| formula | case | theory | remark | segregation energy relative to the same defect in bulk NiSi2 (negative = favourable) [eV] |
|---|---|---|---|---|
| diffusion of the Si self-interstitial along the coincidence interface of Si-terminated NiSi2(111) with Ti-terminated TiN(111) | matched at 7:12 surface cells, rotated by 10.9°, TiN strained by -2.8% and -2.8% | DFT-PBEsol | the same calculation in r2SCAN missed its lab check; an idealized interface; the defect's lowest form includes an antisite, and might come apart | -3.06 |
| diffusion of the pair of substitutional Ta and a vacancy on Si sites along the Σ11 (113)[1-10] symmetric tilt grain boundary in fluorite NiSi2 | - | DFT-r2SCAN | not checked against measurements | -1.66 |